β-CoAl, [110], [001] shear strain component = +2.4% | PET-MAD-S 1.6 (machine-learned potential) (remark: without LO-TO splitting) | highest optical phonon frequency at Γ 371 cm-1
cubic AlP | PET-OMat-S (machine-learned potential) | formation energy per atom -0.63 eV per atom [lab value: formation enthalpy = -164.4 kJ/mol (zincblende, 298.15 K)]
PtAu$_2$ in Cmcm, No. 63 | TM | D(E) averaged from about 0.2 eV below to about 0.2 eV above E$_F$ 0.370 states/eV per atom
MgMnCo$_2$ in P4/mmm, No. 123, (001) biaxial strain, ε = -2.25% | HSE03 (remark: doubtful: it relaxed to a cell whose proportions differ from the given one's by over 8%) | lowest ω$_{opt}$(Γ) (< 0 if imaginary) 126.6 cm-1